According to r2SCAN+rVV10, KLaUS4 (space group Imma) has a hole effective mass along the a axis of 1.3 m_0. At the r2SCAN+rVV10 level, K3NdBi2Se6 (space group C2/m) shows a hole effective mass along the a axis of 0.67 m_0 and a hole effective mass along b of 0.68 m_0.